Calculated properties

Formula & Space group & System & Functional & Remark & Result \\
\hline
ordered CdSe0.75Te0.25 & R3m & P_Se (site 3 of 3), 1 out of 12 & HSE06 & - & calculated largest energy gap near the Fermi level 1.168 eV; calculated HOMO-LUMO gap 0.000 eV \\
AlB3N2P2 & Cm & 2D sheet, 2-layer-thick film & rev-vdW-DF2 & doubtful & E_vac − E_CBM 3.96 eV \\
LiAlSi2O6 & C222 & - & GW (G0W0@PBEsol) & - & calculated VBM–CBM gap 7.93 eV \\
WTi3C4 & I4/mmm & (100) surface, film 10.7 angstroms in thickness & HSE06 & - & work function 3.79 eV \\
face-centered cubic metallic silver & - & In_Ag, 1 out of 27 & HSE06 & doubtful & electronic DOS in a window of about ±0.4 eV centered on the Fermi energy 0.290 states/eV per atom \\
Ag2PdCoF6 & P-1 & (110) surface, film 6.4 angstroms in thickness & HSEsol & - & magnetization M 0.30 μ_B/atom \\
Y8AsP3Te4 & R-3m & Lu_Y (next to 1 As, 2 P and 3 Te), 1 out of 16 & r2SCAN+SOC & doubtful: it includes the strain energy of another functional's geometry & ΔE_sub 0.38 eV \\
ZrTi2GeO8 & Cm & Ti_i⁰, 36-site supercell & r²SCAN & - & largest atomic shift in the host crystal 0.664 Å \\
NbV3Se8 & Imm2 & - & r2SCAN+D3(BJ) & - & ΔE_f -0.87 eV atom⁻¹ \\
indium tribromide & C2/m & 2D sheet, 3-layer-thick film & PET-OMat-S+D3(BJ) (machine-learned potential) & - & cleaving energy 0.19 J/m^2 \\
W2Mo & I4/mmm & (001) surface, film 9.4 angstroms in thickness & HSE06 & - & electronic DOS in a window of about ±0.2 eV centered on the Fermi energy 0.841 states/eV per atom \\
PbCd3SeS3 & Cm & - & r²SCAN & - & ΔE_f -0.70 eV atom⁻¹ \\
cobalt phosphosulphide & P21/c & (110) surface, film 11.3 angstroms in thickness & HSE06 & - & calculated minimum vertical band gap 0.625 eV \\
In5Ga2As7 & R3m & V_Ga⁰ (site 2 of 2), 42-atom cell, μ_i = μ_i(pure element) & GGA-PBEsol & doubtful: it relaxed to a cell whose proportions differ from the given one's by over 8% & defect formation enthalpy ΔH_f 3.15 eV \\
Nb10PtAu & P-1 & - & GGA-PBEsol & - & cell volume per atom 17.3 Å³ per atom \\
YScHf2P4 & P2/m & Sb substituting for P (next to 3 Hf, 1 Sc and 2 Y), 1 in 16 & TM & doubtful: it includes the strain energy of another functional's geometry & ΔE_sub 2.05 eV \\
ScTiP & P4/nmm & N_i⁰, 48-site supercell & r2SCAN+D3(BJ) & - & electronic DOS in a window of about ±0.4 eV centered on the Fermi energy 0.700 states/eV per atom \\
MgAu2AgAl2 & P-3m1 & (11-20) surface, film 9.0 angstroms in thickness & r²SCAN & doubtful & electronic DOS in a window of about ±0.2 eV centered on the Fermi energy 0.355 states/eV per atom \\
VRh3 & Pm-3m & - & r2SCAN+D3(BJ) & - & electronic DOS in a window of about ±0.2 eV centered on the Fermi energy 0.543 states/eV per atom; average Fermi velocity 5.197 10⁵ m/s \\
Y12Ni6Sn & Im-3 & Pt_Ni, 1 out of 12 & SevenNet-0 (machine-learned potential) & - & ΔE_sub -1.62 eV \\
ScCu2O4 & C2/c & Lu_Sc, 1 out of 4 & AM05+U & doubtful: the cells may differ in a second way, such as a distortion that only some of them made, so their differences needn't come from the stated change & electronic DOS in a window of about ±0.4 eV centered on the Fermi energy 0.192 states/eV per atom; electron spin polarization in an energy window around E_F 47.30 %; maximum spin magnetic moment on a single atom 0.548 Bohr magnetons \\
Ti2AlC & R3m & neutral Al-on-Ti antisite (site 1 of 2), 64-atom cell, from the pure elements & r²SCAN & - & defect formation enthalpy ΔH_f 1.88 eV \\
Ga6AlP3As4 & Imm2 & - & TASK & - & calculated largest energy gap near the Fermi level 2.132 eV; calculated HOMO-LUMO gap 2.132 eV \\
MnPdPt3Zn3 & Pmmm & - & r²SCAN & - & cell volume per atom 14.3 Å³ per atom \\